First-principles data

According to DFT (r2SCAN), KTlInTaSe4 (I222) (remark: without LO-TO splitting) has a highest optical phonon frequency at Γ of 275 1/cm.